First-principles data

H atom elimination from SiH2I upon gas-phase electron capture to leave the SiHI⁻ anion by CCSD(T)//ωB97X-D3(BJ) (remark: not checked against measurements) => reaction threshold energy from thermochemistry at 0 K 1.01 eV
the gas-phase ion-pair formation e⁻ + SnClBr2 → SnClBr⁺ + Br⁻ + e⁻ by ωB97M-V//ωB97X-D3(BJ) (remark: not checked against measurements) => reaction threshold energy from thermochemistry at 0 K 7.79 eV